DFT results

Within r2SCAN meta-GGA, Heusler Fe2TiSn [Fm-3m] is found to have an absorption cross section per unit volume of a small sphere in water from 400 to 700 nm of 12 μm²/μm³ and an absorption cross section per unit volume of a small sphere in water from 700 to 1350 nm of 5.3 μm²/μm³.
SrLa2SbN [P4/mmm] was studied in r2SCAN+rVV10, where its absorption cross section per unit volume of a small sphere in water from 400 to 700 nm equals 14 μm²/μm³ and its absorption cross section per unit volume of a small sphere in water from 700 to 1350 nm equals 18 μm²/μm³.
BiTi4N2S [P-6m2] was studied in r2SCAN meta-GGA, where its absorption cross section per unit volume of a small sphere in water from 400 to 700 nm equals 19 μm²/μm³ and its absorption cross section per unit volume of a small sphere in water from 700 to 1350 nm equals 4.6 μm²/μm³.
Within r2SCAN meta-GGA, Sn4Ga3CuBa2 [P-4m2, #115] is found to have an absorption cross section per unit volume of a small sphere in water from 400 to 700 nm of 13 μm²/μm³ and an absorption cross section per unit volume of a small sphere in water from 700 to 1350 nm of 4.8 μm²/μm³.